compound & space group & case & method & result \\
\hline
3C-silicon carbide & F$\bar{4}$3m & point defect Sr$_\text{C}$ & r2SCAN & r$_{min}$(Sr–Si), charge state q = +1 2.50 Å; Sr dopant offset from the lattice site at q = +1 0.87 Å \\
c-silicon & - & point defect Sr$_\text{Si}$ & DD-RSH-CAM & r$_{min}$(Sr–Si), charge state q = +1 2.81 Å; Sr dopant offset from the lattice site at q = +1 1.18 Å; r$_{min}$(Sr–Si), charge state q = 0 2.82 Å; Sr dopant offset from the lattice site at q = 0 1.20 Å; r$_{min}$(Sr–Si), charge state q = -1 2.95 Å; Sr dopant offset from the lattice site at q = -1 1.21 Å \\